Computed values

Compound, Symmetry, System, Method, Remark, Result, experiment
RuAuAg2, Pmm2, -, DFT-PBE, -, average volume per atom 16.7 A^3/atom, -
α-Cr, -, -, DFT (LDA), -, DOS within ~0.2 eV of EF 0.686 states/eV per atom; average electron speed at the Fermi level 5.575 10⁵ m/s; shear modulus (VRH average) 125.0 GPa; E_Hill 330.0 GPa; elastic modulus C11 575.4 GPa; elastic modulus C12 170.2 GPa, "shear modulus 115.3 GPa (bcc), Young's modulus 279 GPa (293 K), C11 348 GPa (bcc), C12 67.8 GPa (bcc, single crystal, 298 K, adiabatic)"
Ba2HfPbO6, P4/mmm, +3% uniaxial strain along [100], SevenNet-l3i5 (machine-learned potential), -, average volume per atom 15.9 A^3/atom, -
RuIrGeSi, P4mm, "(001) biaxial strain, ε = -0.5%", SevenNet-l3i5 (machine-learned potential), without LO-TO splitting, highest-frequency Γ mode without LO–TO splitting 331 1/cm, -